Simulation summary

AM05 predicts that Be4 O1 Te3 in P-43m, no. 215 (remark: without LO-TO splitting) has a highest zone-center phonon frequency of 553 cm⁻¹.
PET-OMAD-S (machine-learned potential) gives GaAl2N3 in Cmc21 (remark: without LO-TO splitting) a highest zone-center phonon frequency of 710 cm⁻¹.
HSE06 hybrid DFT gives BaMgOPo in P63mc (+3% biaxial strain in the (0001) plane, other dimensions held) (remark: without LO-TO splitting) a highest zone-center phonon frequency of 627 cm⁻¹.
DFT (PBEsol) gives Hf5 Mo1 in Cmmm, no. 65 (remark: without LO-TO splitting) a highest zone-center phonon frequency of 188 cm⁻¹.
HISS gives K2ThCu2S4 in C2/m (remark: without LO-TO splitting) a highest zone-center phonon frequency of 316 cm⁻¹.
r2SCAN meta-GGA predicts that Be1 Li2 Si1 Te4 in I-4, no. 82 (at p = 6 GPa) (remark: without LO-TO splitting) has a highest zone-center phonon frequency of 510 cm⁻¹.
r2SCAN meta-GGA predicts that Ti1 W3 in P4/mmm, no. 123 (remark: without LO-TO splitting) has a highest zone-center phonon frequency of 304 cm⁻¹.
r2SCAN meta-GGA predicts that calcium indium oxide in Fd-3m, no. 227 ((001) in-plane biaxial strain of -2.4%) (remark: without LO-TO splitting) has a highest zone-center phonon frequency of 607 cm⁻¹.
r2SCAN meta-GGA predicts that Al1 Lu1 Mg1 O4 in Imma, no. 74 (ε = +2% along [010], all other strain components zero) (remark: without LO-TO splitting) has a highest zone-center phonon frequency of 665 cm⁻¹.
PET-MAD-S 1.6 (machine-learned potential) predicts that chalcopyrite zinc tin nitride in I-42d, no. 122 ((001) in-plane biaxial strain of -0.5%) (remark: without LO-TO splitting) has a highest zone-center phonon frequency of 658 cm⁻¹.
PET-OMat-S (machine-learned potential) gives Al1 In1 Mg1 Se4 in I-4, no. 82 (remark: without LO-TO splitting) a highest zone-center phonon frequency of 353 cm⁻¹.
r2SCAN meta-GGA gives Cd1 Co6 In2 Sc3 in C2/m, no. 12 (remark: without LO-TO splitting) a highest zone-center phonon frequency of 266 cm⁻¹.
DFT (PBEsol) predicts that K2Na2SiO4 in C2/m (remark: without LO-TO splitting) has a highest zone-center phonon frequency of 655 cm⁻¹.
MACE-MPA-0 (machine-learned potential) gives I1 O4 Sb3 in P4/mmm, no. 123 (remark: without LO-TO splitting) a highest zone-center phonon frequency of 461 cm⁻¹.
r2SCAN meta-GGA predicts that Ac2 Cd1 O4 in I4/mmm, no. 139 (remark: without LO-TO splitting) has a highest zone-center phonon frequency of 656 cm⁻¹.
WC gives ilmenite-type ZnSnO3 in R-3 (+3.6% uniaxial strain along [0001], other dimensions held) (remark: without LO-TO splitting) a highest zone-center phonon frequency of 576 cm⁻¹.
DFT (PBEsol) gives hexagonal tricobalt nitride (remark: without LO-TO splitting) a highest zone-center phonon frequency of 592 cm⁻¹.
DFT (PBEsol) predicts that Mg1 Se2 Te3 Zn4 in R3m, no. 160 (ε_[1-100] = -2%, uniaxial) (remark: without LO-TO splitting) has a highest zone-center phonon frequency of 304 cm⁻¹.
PET-OMAD-S (machine-learned potential) predicts that Nb1 Ru1 Ta2 in P4/mmm, no. 123 ((100) in-plane biaxial strain of -2.25%) (remark: without LO-TO splitting) has a highest zone-center phonon frequency of 256 cm⁻¹.
rVV10 predicts that ZrSnS2Te2 in P3m1 (remark: without LO-TO splitting) has a highest zone-center phonon frequency of 282 cm⁻¹.
PET-OMat-S (machine-learned potential) gives H1 S1 Y1 in P6_3/mmc, no. 194 (in the CeSH lattice) (remark: without LO-TO splitting) a highest zone-center phonon frequency of 967 cm⁻¹.
DFT (PBEsol) gives Ag1 Ir1 Ti4 in P4/mmm, no. 123 (remark: without LO-TO splitting) a highest zone-center phonon frequency of 343 cm⁻¹.
DFT (PBEsol) gives C2 Si1 Ti1 in P6_3mc, no. 186 (at p = 20 GPa) (remark: without LO-TO splitting) a highest zone-center phonon frequency of 855 cm⁻¹.
MACE-MPA-0 (machine-learned potential) predicts that Ba5 Ga1 in P4/mmm, no. 123 (remark: without LO-TO splitting) has a highest zone-center phonon frequency of 102 cm⁻¹.
r2SCAN meta-GGA predicts that germanium disulphide in Fdd2, no. 43 ([001]–[010] shear strain: +4.5%) (remark: without LO-TO splitting) has a highest zone-center phonon frequency of 434 cm⁻¹.
r2SCAN meta-GGA predicts that Ir4 Sb4 Se3 Te1 in R3, no. 146 (remark: without LO-TO splitting) has a highest zone-center phonon frequency of 230 cm⁻¹.
PBEsol+D4 predicts that CsLiH2 in R3m (remark: without LO-TO splitting) has a highest zone-center phonon frequency of 850 cm⁻¹.
r2SCAN meta-GGA gives Cd3 S4 Se1 Zn2 in R3m, no. 160 (ε_[11-20] = -0.5%, uniaxial) (remark: without LO-TO splitting) a highest zone-center phonon frequency of 334 cm⁻¹.
DFT (PBEsol) predicts that Ge1 Hf1 O8 Si2 in Cmm2, no. 35 (at p = 3 GPa) (remark: without LO-TO splitting) has a highest zone-center phonon frequency of 897 cm⁻¹.
r2SCAN meta-GGA gives Ag3 Na1 S4 Zr1 in P-43m, no. 215 (remark: without LO-TO splitting) a highest zone-center phonon frequency of 364 cm⁻¹.
r2SCAN meta-GGA predicts that cobalt arsenide sulfide in Pmn2_1, no. 31 (remark: without LO-TO splitting) has a highest zone-center phonon frequency of 391 cm⁻¹.
optB88-vdW gives Nb1 Sb1 Si1 in P4/nmm, no. 129 (remark: without LO-TO splitting) a highest zone-center phonon frequency of 361 cm⁻¹.